DFT results

Nb₂UO₇ in Cmcm, no. 63 / r2SCAN+U / shortest Nb–O distance: 1.80 Å / shortest U–O distance: 2.29 Å
AgCaP₃O₉ in P1̄, no. 2 / r2SCAN / heat of formation: -2.37 eV atom⁻¹
Os₃Sn₁₅O₁₄ in Cm, no. 8 / r2SCAN shifted to the HSE06 gap / refractive index nearly perpendicular to (100) at a wavelength of 589 nm: 2.75 / principal refractive index at 589 nm (axis inclined 5° to c): 2.83 / index of refraction for b-polarized light (589 nm): 2.87
La3Ni3Al in Cmcm / r2SCAN / plasma energy: 2.81 eV / √⟨v_F²⟩: 2.85 ×10⁵ m/s / resistivity–mean free path product (ρλ): 18.9 ×10⁻¹⁶ Ω m² / lowest Drude plasma frequency: 2.50 eV / maximum plasma frequency: 3.24 eV / ρ_0λ along the best axis: 14.8 ×10⁻¹⁶ Ω m²
BaGdCuFeO5 in P4mm / r2SCAN+U shifted to the HSE06 gap / direct absorption edge (α = 1 μm⁻¹): 3.23 eV / calculated offset of the absorption onset above the band gap: 0.54 eV / direct absorption edge (α = 10 μm⁻¹): 3.32 eV / absorption coefficient at 589 nm from direct transitions: 0.00 per μm / maximum theoretical PV efficiency for a 0.5-micrometer-thick absorber (direct absorption only): 2.1 %
Pt₅Pd₂Fe in I4/mmm, no. 139 / r2SCAN / rigidity modulus: 77.2 GPa / Young's modulus E: 208 GPa / Poisson's ratio (μ): 0.35 / density ρ: 17.3 g/cm^3 / bulk modulus −V(∂P/∂V): 232 GPa / universal elastic anisotropy index: 0.95
CoTa₄B in P4/mcc, no. 124 / r2SCAN / interband ε_2 at 3 eV: 20 / interband ε_2 at 5 eV: 12
CuYSrSi₃ in Fmmm, no. 69 / r2SCAN / calculated bandgap energy: 0.00 eV